Simulation summary

compound & case & theory & remark & result \\
\hline
a-SiO2 (4.1 OH/nm²) & reaction O-H* + Ru(EtCp)2 → O-Ru(EtCp)* + EtCpH (Ru(EtCp)2 = bis(ethylcyclopentadienyl)ruthenium) at a full inhibitor layer of HCOOH (bound by HCOOH + OH* → CHO2* + H2O; 4.1 per nm²), less one molecule per cell,, 1.45 nm² cell & HSE06-D3(BJ)//r2SCAN+rVV10 & not checked against measurements; from a constrained structure, not a true saddle; one patch of a glass that a learned potential made; the slab has a lower form & transition-state energy (relative to the separated reactants) 2.29 eV; activation barrier (from the adsorbed state) 3.20 eV \\
bare W(110) & reaction Hf(NMe2)4 → C8H23HfN4* + H* (by C-H scission; Hf(NMe2)4 = tetrakis(dimethylamido)hafnium) at a full inhibitor layer of (diethylamino)trimethylsilane (bound by SiMe3(NEt2) → SiC7H18N* + ½ H2; 2.0 per nm²), less one molecule per cell,, 1.48 nm² cell & rev-vdW-DF2//r2SCAN+rVV10 & not checked against measurements; an unconfirmed saddle & transition-state energy (relative to the separated reactants) -1.13 eV; activation barrier (from the adsorbed state) 0.19 eV; shift of the transition-state energy by the inhibitor (inhibited less uninhibited surface, each at its best site) 1.91 eV \\
Ru(0001) (clean surface) & reaction Ru(EtCp)(dmpd) → C14H19Ru* + H* (by C-H scission; Ru(EtCp)(dmpd) = (2,4-dimethylpentadienyl)(ethylcyclopentadienyl)ruthenium) at a full inhibitor layer of 3-hexyne (bound by hexyne → C6H9* + ½ H2; 3.2 per nm²), less one molecule per cell,, 1.57 nm² cell & r2SCAN+rVV10 & not checked against measurements; an unconfirmed saddle & transition-state energy (relative to the separated reactants) 0.60 eV; activation barrier (from the adsorbed state) 1.24 eV; shift of the transition-state energy by the inhibitor (inhibited less uninhibited surface, each at its best site) 2.25 eV \\